Calculated properties

Task: estimate the r²SCAN+rVV10 result for the neutral barium self-interstitial (Ba_i) in Ba2IrO6Sc (space group Fm-3m) (30-atom simulation cell, with respect to the elemental phases) (remark: doubtful: it includes the strain energy of another functional's geometry).
Answer: formation enthalpy 7.14 eV

Task: estimate the DFT-HSE06 result for the (001) surface of V2MoO6 (space group P42/mnm) (16.5 Å film).
Answer: largest atomic spin magnetic moment 1.493 μ_B

Task: estimate the TASK result for a neutral Sc-on-Br antisite in a sheet of ScOBr (24-atom cell) (remark: doubtful).
Answer: E_vac − E_CBM 1.89 eV

Q: What does PBEsol+D3(BJ) give for AgCF3O3S (space group R-3)?
A: The CBM effective mass is 1.50 m_0.

Task: estimate the vdW-DF-cx result for the CoNiPdPt(1 0 0) surface (space group I-4m2) (3.8 Å slab).
Answer: electronic DOS in a window of about ±0.2 eV centered on the Fermi energy 1.579 states/eV per atom, degree of spin polarisation around E_F -74.31 % and largest atomic spin magnetic moment 1.958 μ_B

Q: What does B3LYP give for F5H4K (space group I41/a)?
A: The calculated largest energy gap near the Fermi level is 9.878 eV and the calculated electronic gap between occupied and empty levels is 9.878 eV.

Q: What does DFT-HSE06 give for Ga3O14SbSi2Sr3 (space group P321)?
A: The calculated largest energy gap near the Fermi level is 5.516 eV and the calculated electronic gap between occupied and empty levels is 5.516 eV.

Task: estimate the DFT (LDA) result for the Br6Li2RbSb(11-20) surface (space group R-3) (10.3 Å slab).
Answer: E_vac − E_CBM 4.11 eV

Q: What does DFT (LDA) give for Al5Ni2Pt2Ru (space group P4mm)?
A: The electronic DOS in a window of about ±0.4 eV centered on the Fermi energy is 0.390 states/eV per atom.

Task: estimate the DFT-r2SCAN result for NaAg2TlSe2 (space group P-3m1).
Answer: volume per atom 24.4 Å3/atom

Q: What does DFT-PBEsol give for a neutral vacant silicon site (Vac_Si) (site 3 of 6) in ordered Ge0.25Si0.75 (space group P3m1) (32 atoms per supercell)?
A: The calculated electronic gap between occupied and empty levels is 0.000 eV.

Task: estimate the DFT-PBEsol result for the O4PuSr(11-20) surface (space group R-3m) (7.8 Å slab) (remark: doubtful).
Answer: electron work function 3.88 eV